First-principles data

formula; space group; functional; energy of mixing ΔE_mix (reference states: Fe6BGe2 and Fe6BSi2, both in space group P-62m) [meV per atom]; Poisson's ratio (Voigt–Reuss–Hill average); speed of sound (longitudinal, polycrystalline) [km s⁻¹]; transverse sound velocity vt of the polycrystalline aggregate [km s⁻¹]; Debye temperature ΘD from the average sound velocity [K]
Fe6BSiGe; P-6; DFT (PBEsol); -0.374; 0.302; 6.638; 3.533; 533.7